When Ti₂Mo₂C₃(1 0 1) surface (C2/m) is calculated with DFT (r2SCAN), the surface energy γ is 2.21 J m-2.